Calculated properties

isolated Sn(ads) at step B (triangular microfacet) of Ru(0001) by r2SCAN+rVV10 (remark: this method missed its lab check on metal adatoms; the slab's magnetism may be an artefact) -> adsorption energy at the step's foot, from the free atom (negative if bound) -5.443 eV
OH-terminated α-cristobalite SiO₂(101), 4.9 single SiOH/nm², reaction O-Mg(EtCp)* + O3 → O-Mg(EtCpO3)* (oxidant's insertion; following O-H* + Mg(EtCp)2 → O-Mg(EtCp)* + EtCpH; the grafted Mg is bonded to one O and one OH of the surface), 1.63 nm² supercell by rev-vdW-DF2//r2SCAN+rVV10 (remark: not checked against measurements) -> adsorption energy before reaction (negative if bound) -0.57 eV, reaction energy (from the separated reactants to the product) -1.08 eV, reaction energy (from the separated reactants to the product, at the best site found) -1.15 eV
monoclinic hafnia [P2₁/c], Ta_Hf-Nᵢ pair, ground-state structure at each charge state q by HSE (remark: the pair may not be bound; not checked against measurements) -> lowest principal value of the elastic dipole (positive if it expands the crystal) (charge +2, Fermi level at the valence band top) -7.9 eV, middle principal value of the elastic dipole (positive if it expands the crystal) (charge +2, Fermi level at the valence band top) 3.0 eV, highest principal value of the elastic dipole (positive if it expands the crystal) (charge +2, Fermi level at the valence band top) 5.1 eV
HfZrO4 [Pc], W on Hf's site next to Y on Hf's site, polar orthorhombic phase, Hf and Zr in alternate (001) planes, charge +1, atom: Y with 7 O at 2.15 to 2.40 Å, part of the defect by r2SCAN ΔSCF (remark: such values missed their lab check, which had only other elements) -> core-level Y 3d binding-energy shift (relative to Y on Hf's site at charge -1) 0.42 eV, initial-state part of the Y 3d shift (relative to Y on Hf's site at charge -1) 0.42 eV, final-state (screening) part of the Y 3d shift (relative to Y on Hf's site at charge -1) 0.00 eV